Simulation summary

We ran mBEEF on Zr at the Bi position (Zr_Bi) in monoclinic Ba2BiNbO6 in No. 15 (1/4 substitution) (remark: doubtful: it includes the strain energy of another functional's geometry) and found that its ΔE_sub is -5.79 eV. When Bi substituting for Sn in SrSn2 in P-3m1 (1 in 18) is calculated with HSE06, the ΔE_sub is 0.57 eV. We ran r2SCAN on Ni at the Pt position (Ni_Pt) (11-fold site) in tetragonal Pt5SnP in No. 123 (1/20 substitution) and found that its ΔE_sub is 0.02 eV. We ran rVV10 on Cl substituting for Te in CoTeBr in Cm (1 in 12) (remark: doubtful) and found that its ΔE_sub is -0.37 eV. We ran PBEsol on Cu substituting for Ni (16-fold site) in TaNi5 in F-43m (1 in 20) and found that its ΔE_sub is 0.09 eV. When Sb at the Te position (Sb_Te) (site 1 of 3) in tetragonal MgCd5Te6 in No. 115 (1/12 substitution) is calculated with optB88-vdW (remark: doubtful: it includes the strain energy of another functional's geometry), the ΔE_sub is 1.49 eV. We ran r2SCAN on S substituting for N (site 2 of 2) in Al8C3N4 in R-3m (1 in 12) (remark: doubtful) and found that its ΔE_sub is 2.56 eV. We ran PET-OMat-S (machine-learned potential) on Au at the Cu position (Au_Cu) (site 2 of 3) in monoclinic Y6CoCu5 in No. 12 (1/10 substitution) and found that its ΔE_sub is -1.18 eV. When Cr at the Ge position (Cr_Ge) in tetragonal PdNiGe in No. 129 (1/8 substitution) is calculated with PBEsol, the ΔE_sub is 2.76 eV. We ran TM on Ge at the Sb position (Ge_Sb) (site 1 of 2) in triclinic ordered InAs0.5Sb0.5 in No. 1 (1/8 substitution) (remark: doubtful: it includes the strain energy of another functional's geometry) and found that its ΔE_sub is 0.79 eV. When Mn at the Cr position (Mn_Cr) in trigonal NaCrSe2 in No. 164 (1/9 substitution) is calculated with SCAN+rVV10 (remark: doubtful: it includes the strain energy of another functional's geometry), the ΔE_sub is 0.63 eV. When Ge substituting for Si in Hf3Si2 in P4/mbm (1 in 12) is calculated with HSE06, the ΔE_sub is 0.22 eV. We ran SOGGA11 on Si at the In position (Si_In) (site 2 of 2) in tetragonal Ti12AgIn3 in No. 123 (1/6 substitution) (remark: doubtful: it includes the strain energy of another functional's geometry) and found that its ΔE_sub is -0.90 eV. We ran PBEsol on Sb at the Ag position (Sb_Ag) in 2H-AgAlO2 (1/8 substitution) and found that its ΔE_sub is -0.28 eV. We ran MACE-MPA-0 (machine-learned potential) on Au substituting for Ni in RuNiCu8Al2 in P3m1 (1 in 4) and found that its ΔE_sub is 0.41 eV. When Ag at the Pd position (Ag_Pd) in B20 PdAl (1/16 substitution) is calculated with HSE06 (remark: doubtful), the ΔE_sub is 1.66 eV.